Crystal	Space group	System	Theory	Result
Bi2CsF7	-	(100)-oriented film, roughly 7 angstroms thick, using the ordered phase's crystallographic axes	DFT (PBEsol)	calculated band gap 3.8 eV
AlAuNiZr (10-10) surface	P-3m1	14.7 Å slab	DFT (PBEsol)	surface energy 2.2 J/m²
Ga2V8C3N3	P-3m1	Ta_V (next to 3 N), 4.17% Ta doping	DFT (r2SCAN)	density of states within about 0.4 eV of the Fermi level 0.602 states/eV per atom
CuCo	P3m1	Ni_Co (site 5 of 7), 14.3% Ni doping	DFT (r2SCAN)	density of states within about 0.4 eV of the Fermi level 0.563 states/eV per atom; spin polarisation near the Fermi level -48.65 %; net spin moment of the cell 11.3 μB; largest spin moment on one atom 1.918 μB